CH2CHCHO/Ni(111) adsorption system
functional: rev-vdW-DF2
zero-point energy change on adsorption (ΔZPE): 0.03 eV
net QTAIM charge on the adsorbate: -0.57 e
Δφ on adsorption at 0.85 nm² per adsorbate: -0.67 eV
highest-frequency harmonic mode of the adsorbate: 3059 1/cm